Task: estimate the r2SCAN+rVV10//rev-vdW-DF2 result for the reaction Nb(N(CH3)2)5(g) + 2 SiH4(g) → NbSi2(s) + 5 HCN(g) + 13/2 H2(g) + 5 CH4(g) (remark: this method missed its lab check, putting depositions too far uphill).
Answer: electronic energy of reaction 5.78 eV, reaction free energy at 200 °C with each gas at 1 bar -4.55 eV, reaction free energy at 300 °C with each gas at 1 bar -6.41 eV and reaction free energy at 400 °C with each gas at 1 bar -8.27 eV

Task: estimate the optB88-vdW//rev-vdW-DF2 result for the reaction Ru(EtCp)(dmpd)(g) + 7 N2H4(g) → Ru(s) + 14 HCN(g) + 17 H2(g) (dmpd: 2,4-dimethylpentadienyl) (remark: this method missed its lab check, putting depositions too far uphill).
Answer: electronic energy of reaction 16.09 eV, reaction free energy at 200 °C with each gas at 1 bar -3.97 eV, reaction free energy at 300 °C with each gas at 1 bar -7.19 eV and reaction free energy at 400 °C with each gas at 1 bar -10.45 eV

Task: estimate the optB88-vdW//rev-vdW-DF2 result for the reaction TaBr5(g) + 7/3 [AlCl3]2(g) + 7 H2(g) → Al3Ta(s) + 5/3 AlBr3(g) + 14 HCl(g) (remark: this method missed its lab check, putting depositions too far uphill).
Answer: electronic energy of reaction 15.91 eV, reaction free energy at 200 °C with each gas at 1 bar 12.02 eV, reaction free energy at 300 °C with each gas at 1 bar 11.22 eV and reaction free energy at 400 °C with each gas at 1 bar 10.45 eV

Q: What does optB88-vdW//rev-vdW-DF2 give for the reaction RhCl(CO)2(g) + Al(CH3)3(g) → Rh(s) + Al(CH3)2Cl(g) + 2 CO(g) + CH3(g) (remark: this method missed its lab check, putting depositions too far uphill)?
A: The electronic energy of reaction is 0.99 eV, the reaction free energy at 200 °C with each gas at 1 bar is -0.39 eV, the reaction free energy at 300 °C with each gas at 1 bar is -0.64 eV and the reaction free energy at 400 °C with each gas at 1 bar is -0.90 eV.

Task: estimate the optB88-vdW//rev-vdW-DF2 result for the reaction 38/3 CuAl2(s) + Cu(P(CH3)3)Cp(g) → 8/3 Al4C3(s) + 41/3 CuAl(s) + AlP(s) + 7 H2(g) (remark: this method missed its lab check, putting depositions too far uphill).
Answer: electronic energy of reaction -6.18 eV, reaction free energy at 200 °C with each gas at 1 bar -9.93 eV, reaction free energy at 300 °C with each gas at 1 bar -10.39 eV and reaction free energy at 400 °C with each gas at 1 bar -10.86 eV

Task: estimate the rev-vdW-DF2 result for the reaction 3 Rh(Me-amd)(CO)2(g) + 4/3 Si3H8(g) → Rh3Si4(s) + 3/2 CH3CHNCH3(g) + 3/2 CH3NCCH2(g) + 3 HCN(g) + 6 CO(g) + 25/3 H2(g) (Me-amd: N,N'-dimethylacetamidinate) (remark: this method missed its lab check, putting depositions too far uphill).
Answer: electronic energy of reaction 5.66 eV, reaction free energy at 200 °C with each gas at 1 bar -5.77 eV, reaction free energy at 300 °C with each gas at 1 bar -7.81 eV and reaction free energy at 400 °C with each gas at 1 bar -9.86 eV

Q: What does optB88-vdW//rev-vdW-DF2 give for the reaction 1/2 [IrCl3]2(g) + 3/2 SiH(CH3)3(g) → Ir(s) + 3/2 SiCl(CH3)3(g) + 3/2 HCl(g) (remark: this method missed its lab check, putting depositions too far uphill)?
A: The electronic energy of reaction is -3.27 eV, the reaction free energy at 200 °C with each gas at 1 bar is -3.86 eV, the reaction free energy at 300 °C with each gas at 1 bar is -3.97 eV and the reaction free energy at 400 °C with each gas at 1 bar is -4.09 eV.

Task: estimate the rev-vdW-DF2 result for the reaction Mo(PF3)6(g) + 4 SiH3Cl(g) → MoSi2(s) + 6 PF3(g) + 2 SiCl2(g) + 6 H2(g) (remark: this method missed its lab check, putting depositions too far uphill).
Answer: electronic energy of reaction 3.87 eV, reaction free energy at 200 °C with each gas at 1 bar -2.92 eV, reaction free energy at 300 °C with each gas at 1 bar -4.18 eV and reaction free energy at 400 °C with each gas at 1 bar -5.44 eV

Task: estimate the optB88-vdW//rev-vdW-DF2 result for the reaction 2 Ru(chd)(CO)3(g) + 3 SiH4(g) → Ru2Si3(s) + 2 C6H6(g) + 6 CO(g) + 8 H2(g) (chd: 1,3-cyclohexadiene) (remark: this method missed its lab check, putting depositions too far uphill).
Answer: electronic energy of reaction 1.84 eV, reaction free energy at 200 °C with each gas at 1 bar -5.77 eV, reaction free energy at 300 °C with each gas at 1 bar -7.15 eV and reaction free energy at 400 °C with each gas at 1 bar -8.55 eV

Task: estimate the optB88-vdW//rev-vdW-DF2 result for the reaction 10 Al(CH3)2Cl(g) + TiF4(g) + 7/2 H2(g) → TiAl(s) + 4 Al(CH3)2F(g) + 5 Al(CH3)Cl2(g) + 7 CH4(g) (remark: this method missed its lab check, putting depositions too far uphill).
Answer: electronic energy of reaction -4.38 eV, reaction free energy at 200 °C with each gas at 1 bar -4.00 eV, reaction free energy at 300 °C with each gas at 1 bar -4.03 eV and reaction free energy at 400 °C with each gas at 1 bar -4.06 eV

Q: What does r2SCAN+rVV10//rev-vdW-DF2 give for the reaction Co(Me-amd)2(g) + 2/3 Si3H8(g) → CoSi2(s) + 2 CH3NC(CH3)NCH2(g) + 11/3 H2(g) (Me-amd: N,N'-dimethylacetamidinate) (remark: this method missed its lab check, putting depositions too far uphill)?
A: The electronic energy of reaction is 0.25 eV, the reaction free energy at 200 °C with each gas at 1 bar is -2.26 eV, the reaction free energy at 300 °C with each gas at 1 bar is -2.69 eV and the reaction free energy at 400 °C with each gas at 1 bar is -3.13 eV.

Q: What does optB88-vdW//rev-vdW-DF2 give for the reaction MoO2Cl2(g) + H2(g) → Mo(s) + O2(g) + 2 HCl(g) (remark: this method missed its lab check, putting depositions too far uphill)?
A: The electronic energy of reaction is 5.61 eV, the reaction free energy at 200 °C with each gas at 1 bar is 4.96 eV, the reaction free energy at 300 °C with each gas at 1 bar is 4.82 eV and the reaction free energy at 400 °C with each gas at 1 bar is 4.69 eV.

Q: What does r2SCAN+rVV10//rev-vdW-DF2 give for the reaction TiCpCl3(g) + 10 SiHCl3(g) → TiSi2(s) + 7 SiCl4(g) + SiCl2(g) + 5/2 C2H4(g) + H2(g) + 3 HCl(g) (remark: this method missed its lab check, putting depositions too far uphill)?
A: The electronic energy of reaction is 5.13 eV, the reaction free energy at 200 °C with each gas at 1 bar is 3.42 eV, the reaction free energy at 300 °C with each gas at 1 bar is 3.04 eV and the reaction free energy at 400 °C with each gas at 1 bar is 2.68 eV.

Task: estimate the optB88-vdW//rev-vdW-DF2 result for the reaction TiCpCl3(g) + 5/2 [AlI3]2(g) + 15/2 H2(g) → Al3Ti(s) + AlCp(g) + AlCl3(g) + 15 HI(g) (remark: this method missed its lab check, putting depositions too far uphill).
Answer: electronic energy of reaction 18.15 eV, reaction free energy at 200 °C with each gas at 1 bar 13.26 eV, reaction free energy at 300 °C with each gas at 1 bar 12.37 eV and reaction free energy at 400 °C with each gas at 1 bar 11.50 eV

Task: estimate the optB88-vdW//rev-vdW-DF2 result for the reaction Ni(CH2CHCH2)Cp(g) + 6 SiH2Cl2(g) → NiSi2(s) + CpH(g) + 4 SiHCl3(g) + CH3CHCH2(g) + 3 H2(g) (remark: this method missed its lab check, putting depositions too far uphill).
Answer: electronic energy of reaction -2.25 eV, reaction free energy at 200 °C with each gas at 1 bar -3.12 eV, reaction free energy at 300 °C with each gas at 1 bar -3.30 eV and reaction free energy at 400 °C with each gas at 1 bar -3.48 eV

Q: What does r2SCAN+rVV10//rev-vdW-DF2 give for the net deposition reaction WCl6 (g) + 5 SiH2I2 (g) -> WSi2 (s) + 3 SiCl2 (g) + 10 HI (g) (remark: this method missed its lab check, putting depositions too far uphill)?
A: The electronic energy of reaction is 7.08 eV, the reaction free energy at 200 °C with each gas at 1 bar is 1.98 eV, the reaction free energy at 300 °C with each gas at 1 bar is 1.04 eV and the reaction free energy at 400 °C with each gas at 1 bar is 0.10 eV.

Q: What does r2SCAN+rVV10//rev-vdW-DF2 give for the reaction Rh(acac)(CO)2(g) + 1/2 [Al(N(CH3)2)3]2(g) → RhAl(s) + CH3CCC(CH3)O(g) + 1/2 HN(CH3)2(g) + 5/2 CH3NCH2(g) + 2 CO(g) + 1/2 H2(g) + H2O(g) (acac: acetylacetonate) (remark: this method missed its lab check, putting depositions too far uphill)?
A: The electronic energy of reaction is 6.27 eV, the reaction free energy at 200 °C with each gas at 1 bar is 1.03 eV, the reaction free energy at 300 °C with each gas at 1 bar is 0.06 eV and the reaction free energy at 400 °C with each gas at 1 bar is -0.91 eV.

Q: What does RPBE//rev-vdW-DF2 give for the reaction Ni(CH2CHCH2)Cp(g) + SiH3N(CH3)2(g) → NiSi(s) + 8/5 CpH(g) + CH3NCH2(g) + 11/5 H2(g) (remark: this method missed its lab check, putting depositions too far uphill)?
A: The electronic energy of reaction is 0.02 eV, the reaction free energy at 200 °C with each gas at 1 bar is -1.92 eV, the reaction free energy at 300 °C with each gas at 1 bar is -2.26 eV and the reaction free energy at 400 °C with each gas at 1 bar is -2.61 eV.

Task: estimate the r2SCAN+rVV10//rev-vdW-DF2 result for the reaction TaCp(CO)4(g) + 2 SiHCl3(g) + 9/2 H2(g) → TaSi2(s) + 5/2 C2H4(g) + 4 CO(g) + 6 HCl(g) (remark: this method missed its lab check, putting depositions too far uphill).
Answer: electronic energy of reaction 7.27 eV, reaction free energy at 200 °C with each gas at 1 bar 3.58 eV, reaction free energy at 300 °C with each gas at 1 bar 2.79 eV and reaction free energy at 400 °C with each gas at 1 bar 2.03 eV

Q: What does optB88-vdW//rev-vdW-DF2 give for the reaction 6 Al(CH3CH(CH2)CH3)3(g) + Ti(N(CH3)2)2Cl2(g) → TiAl2(s) + 2 Al(CH3CH(CH2)CH3)2(N(CH3)2)(g) + 2 Al(CH3CH(CH2)CH3)2Cl(g) + 5 CH3CH(CH3)CH3(g) + 5 CH3C(CH2)CH3(g) (remark: this method missed its lab check, putting depositions too far uphill)?
A: The electronic energy of reaction is -0.22 eV, the reaction free energy at 200 °C with each gas at 1 bar is -5.42 eV, the reaction free energy at 300 °C with each gas at 1 bar is -6.45 eV and the reaction free energy at 400 °C with each gas at 1 bar is -7.45 eV.

Q: What does optB88-vdW//rev-vdW-DF2 give for the reaction Sc(acac)3(g) + 6 Al(CH3CH(CH2)CH3)3(g) → Al3Sc(s) + 3 Al(CH3CH(CH2)CH3)2(acac)(g) + 6 CH3CH(CH3)CH3(g) + 6 CH3C(CH2)CH3(g) (acac: acetylacetonate) (remark: this method missed its lab check, putting depositions too far uphill)?
A: The electronic energy of reaction is -1.43 eV, the reaction free energy at 200 °C with each gas at 1 bar is -7.18 eV, the reaction free energy at 300 °C with each gas at 1 bar is -8.32 eV and the reaction free energy at 400 °C with each gas at 1 bar is -9.43 eV.

Q: What does RPBE//rev-vdW-DF2 give for the reaction [NiCl2]2(g) + 8 SiHCl3(g) → Ni2Si(s) + 7 SiCl4(g) + 4 H2(g) (remark: this method missed its lab check, putting depositions too far uphill)?
A: The electronic energy of reaction is -4.93 eV, the reaction free energy at 200 °C with each gas at 1 bar is -5.08 eV, the reaction free energy at 300 °C with each gas at 1 bar is -5.08 eV and the reaction free energy at 400 °C with each gas at 1 bar is -5.08 eV.

Q: What does rev-vdW-DF2 give for the reaction Cu(hfac)(vtms)(g) + 3 AlH3(N(CH3)3)(g) → CuAl2(s) + AlH2(hfac)(g) + vtms(g) + 3 N(CH3)3(g) + 7/2 H2(g) (hfac: hexafluoroacetylacetonate, vtms: vinyltrimethylsilane, SiC5H12) (remark: this method missed its lab check, putting depositions too far uphill)?
A: The electronic energy of reaction is -1.43 eV, the reaction free energy at 200 °C with each gas at 1 bar is -4.45 eV, the reaction free energy at 300 °C with each gas at 1 bar is -5.03 eV and the reaction free energy at 400 °C with each gas at 1 bar is -5.61 eV.

Task: estimate the optB88-vdW//rev-vdW-DF2 result for the reaction Mo3Si(s) + MoO2Br2(g) → MoBr2(s) + SiO2(s) + 3 Mo(s) (remark: this method missed its lab check, putting depositions too far uphill).
Answer: electronic energy of reaction -4.12 eV, reaction free energy at 200 °C with each gas at 1 bar -2.89 eV, reaction free energy at 300 °C with each gas at 1 bar -2.66 eV and reaction free energy at 400 °C with each gas at 1 bar -2.43 eV

Task: estimate the r2SCAN+rVV10//rev-vdW-DF2 result for the reaction RuCp2(g) + AlH3(N(CH3)3)(g) → RuAl(s) + 2 CpH(g) + N(CH3)3(g) + 1/2 H2(g) (remark: this method missed its lab check, putting depositions too far uphill).
Answer: electronic energy of reaction -1.20 eV, reaction free energy at 200 °C with each gas at 1 bar -2.27 eV, reaction free energy at 300 °C with each gas at 1 bar -2.50 eV and reaction free energy at 400 °C with each gas at 1 bar -2.73 eV